compound & symmetry & case & theory & remark & result \\
\hline
Mg3Au2Ag2 intermetallic & R-3m, rhombohedral & (11-20) slab, 9.2 Å film & PBEsol & doubtful & electronic DOS in a window of about ±0.2 eV centered on the Fermi energy 0.301 states/eV per atom \\
ZrTi4Co intermetallic & P4/mmm, tetragonal & Hf dopant on a Zr site, 1 in 4 & MACE-MPA-0 (machine-learned potential) & - & substitution energy E_sub 0.09 eV \\
SrNbO3 & Pnma & (100) surface, 8.5 Å film & SevenNet-0 (machine-learned potential) & - & γ_surf 0.91 J m-2 \\
ZrTa2Al4 intermetallic & I4/mmm, tetragonal & neutral Ta vacancy, 28-atom cell & LDA & - & electronic DOS in a window of about ±0.4 eV centered on the Fermi energy 0.531 states/eV per atom \\
In3BiTe4 (indium bismuth telluride) & I4/mmm, tetragonal & neutral Te vacancy (next to 2 Bi and 4 In), 32-atom cell, from the pure elements & r²SCAN & - & formation energy E_f 1.29 eV \\
Ga2Al2NP3(010) slab & Cm, monoclinic & 5.5 Å film & PBEsol & - & E_vac − E_CBM 4.81 eV \\
β-bismuth orthotantalate & - & - & HSE06 & doubtful: it includes the strain energy of another functional's geometry & E_f -2.25 eV/atom \\
Ti5Pt3 intermetallic & P-4m2, tetragonal & Au dopant on a Pt site (12-fold site), 1 in 12 & HSE06 & - & electronic DOS in a window of about ±0.4 eV centered on the Fermi energy 0.498 states/eV per atom \\
BaLaRu2Ge2 & P4mm & neutral Ge vacancy (site 1 of 2), 24-atom cell, from the pure elements & HSE06 & doubtful: it includes the strain energy of another functional's geometry & formation energy E_f 3.59 eV \\
Sr2BiI & - & (11-20) film, about 10 Å thick (on the ordered crystal's own axes), with Sb for the outermost Bi & PBEsol & - & E_vac − E_CBM 2.73 eV \\
Zr4AsSeS4 & Cm, monoclinic & - & HSE06 & - & electronic DOS in a window of about ±0.4 eV centered on the Fermi energy 0.342 states/eV per atom \\
Hf4C2SbAs & P-6m2 & Ti substituting for Hf (site 1 of 2), 1 in 16 & r²SCAN & - & a 3.404 Å; length of lattice vector c 13.09 Å; mean dopant-site bond length (CN = 3) 2.265 Å; per-atom volume change ΔV/V_0 -0.873 % \\
FeCoPt intermetallic & I4mm, tetragonal & (110) slab, 3.8 Å film & HSEsol & doubtful: it includes the strain energy of another functional's geometry & γ_surf 2.23 J m-2 \\
CaIrCoSi2 & I-4m2 & - & LDA & - & electronic DOS in a window of about ±0.2 eV centered on the Fermi energy 0.345 states/eV per atom \\
L21 ZrCo2Al(110) slab & - & 10.6 Å film & HSE06 & - & theoretical bandgap 0.00 eV \\
Ti3FeIr2 & P4/mmm & (101) surface, 5.6 Å film & PET-OMat-S (machine-learned potential) & - & γ_surf 2.28 J m-2 \\
W2Ga2Al7 intermetallic & - & (010)-oriented slab, about 12 Å thick (on the ordered crystal's own axes), with In for the outermost Ga & BEEF-vdW & - & electronic DOS in a window of about ±0.2 eV centered on the Fermi energy 0.468 states/eV per atom \\
Ti2Pd2GaBi intermetallic & I-42d, tetragonal & (110) slab, 4.3 Å film & HSE06 & - & IP 4.33 eV \\
V4WSn intermetallic & Cmmm, orthorhombic & - & PBEsol & - & E_f 0.09 eV/atom \\
In6Ga2As7Sb & Cm, monoclinic & - & r2SCAN+D3(BJ) & - & theoretical E_gap (HOMO-LUMO) 0.000 eV \\
Ruddlesden-Popper dibarium stannate & I4/mmm, tetragonal & Pd dopant on a Sn site, 1 in 5 & r²SCAN & - & theoretical max. energy gap near E_F 1.910 eV; theoretical E_gap (HOMO-LUMO) 1.910 eV \\
calcium monoaluminate & P21/m, monoclinic & P dopant on an O site (site 2 of 4), 12.5% P & HSE06 & - & theoretical max. energy gap near E_F 2.334 eV; theoretical E_gap (HOMO-LUMO) 0.000 eV \\
Cd3HgS4 & Pm & Mg substituting for Hg, 1 in 4 & HSE06 & - & theoretical max. energy gap near E_F 1.922 eV; theoretical E_gap (HOMO-LUMO) 1.922 eV \\
Fe7Ga3 intermetallic & C2/m, monoclinic & (100) slab, 12.7 Å film & r²SCAN & - & electronic DOS in a window of about ±0.2 eV centered on the Fermi energy 0.530 states/eV per atom; spin polarization around the Fermi energy -38.07 %; largest atomic spin magnetic moment 2.978 μB \\
beryllia(110) slab & F-43m, cubic & 8.1 Å film & r²SCAN & - & γ_surf 1.66 J m-2 \\
Ga2NAs & Pm, monoclinic & neutral As antisite on the N site (site 2 of 3), 24-atom cell, from the pure elements & MACE-MPA-0 (machine-learned potential) & - & formation energy E_f -0.30 eV \\
silicon dioxide & P1, triclinic & neutral B interstitial defect, 24-atom cell, Si-rich & PBEsol & - & formation energy E_f 3.69 eV \\
Nb2Au intermetallic & Fmmm, orthorhombic & - & HSE06 & - & average volume per atom 17.4 Å³ per atom \\
rhodium sesquioxide(010) slab & Pbcn, orthorhombic & 5.2 Å film & PET-OMat-S (machine-learned potential) & - & γ_surf 1.36 J m-2 \\
Ga5Al2PAs6 & I-4m2 & neutral Ga vacancy (site 1 of 3), 28-atom cell, from the pure elements & HSE06 & doubtful: it includes the strain energy of another functional's geometry & formation energy E_f 4.31 eV \\
Ca8Mg2Rh & - & (001) film, about 13 Å thick (on the ordered crystal's own axes), with Li for the outermost Ca & r²SCAN & - & electronic DOS in a window of about ±0.2 eV centered on the Fermi energy 0.802 states/eV per atom \\
CaLa3Fe4O12 & Pm & neutral O vacancy (site 2 of 8), 40-atom cell & HISS & - & net μ_spin per cell 40 μB; largest atomic spin magnetic moment 4.227 μB \\